Simulation summary

Ti2Si3C5 (R3m), +1.6% uniaxial strain along [1-100], other dimensions held by GGA-PBEsol (remark: doubtful) → hole mass (harmonic mean over directions) 1.413 m_e
B1 Ga1 In1 N3 (P3m1, #156) by mBJ → hole mass (harmonic mean over directions) 0.577 m_e
C7 Ge1 (P4̄3m, #215), (001) plane strained biaxially by -1% by r2SCAN meta-GGA → hole mass (harmonic mean over directions) 0.326 m_e, energy relative to the unstrained cell 3.662 meV/atom, mean in-plane stress, positive in tension -8.353 GPa
As4 Li7 Ta1 (C2/c, #15) by GGA-PBEsol (remark: doubtful) → hole mass (harmonic mean over directions) 0.943 m_e
Cd2 Mg1 S5 Zn2 (R3m, #160), under 4 GPa by rVV10+U → hole mass (harmonic mean over directions) 0.479 m_e
Cd1 Mg2 O3 (Immm, #71), (001) plane strained biaxially by +3%, remaining dimensions unchanged by optB88-vdW → hole mass (harmonic mean over directions) 1.299 m_e, energy relative to the unstrained cell 19.92 meV/atom, mean in-plane stress, positive in tension 8.978 GPa
AlInGa2S6 (R3), +3.6% shear strain between [0001] and [1-100] by PBE+D3(BJ) → hole mass (harmonic mean over directions) 0.680 m_e
Ba1 Hf2 O6 Pb1 (P4/mmm, #123), under +3.6% shear between [100] and [001] by r2SCAN meta-GGA (remark: doubtful) → hole mass (harmonic mean over directions) 1.515 m_e
C1 Ca1 N2 (R3̄m, #166), under +1.5% shear between [0001] and [11̄00] by DFT-LDA → hole mass (harmonic mean over directions) 0.744 m_e, energy relative to the unstrained cell -0.007 meV/atom, shear stress -0.016 GPa
Hf1 S1 Se1 (C2/m, #12), under +1.5% shear between [010] and [001] by optB88-vdW → hole mass (harmonic mean over directions) 0.330 m_e, energy relative to the unstrained cell 0.925 meV/atom, shear stress 0.830 GPa
K2 Nb1 O6 Ta1 (P4/mmm, #123), under 4 GPa by GGA-PBEsol (remark: doubtful) → hole mass (harmonic mean over directions) 1.433 m_e
O1 Zn1 (P4₂/mnm, #136) by GGA-PBEsol → hole mass (harmonic mean over directions) 0.385 m_e [measured: O1 Zn1 (wurtzite, P63mc): hole mass = 0.6 m_e (298 K)]
Ge2 O6 Sn1 Zr1 (Fm3̄m, #225) by GGA-PBE (remark: doubtful) → hole mass (harmonic mean over directions) 1.658 m_e
SnSi5C6 (R3), +1.6% biaxial strain in the (0001) plane by GGA-PBEsol → hole mass (harmonic mean over directions) 0.599 m_e, energy relative to the unstrained cell 9.211 meV/atom, mean in-plane stress, positive in tension 8.092 GPa
HfZrO4 (P-4m2), +1% uniaxial strain along [110] by GGA-PBE (remark: doubtful) → hole mass (harmonic mean over directions) 1.520 m_e
Ca1 Li1 Sb1 (P4/nmm, #129) by GGA-PBEsol → hole mass (harmonic mean over directions) 0.270 m_e, shear modulus (Hill average) 28.33 GPa, Young's modulus (Hill average) 68.50 GPa, elastic constant C11 87.53 GPa, elastic constant C12 14.35 GPa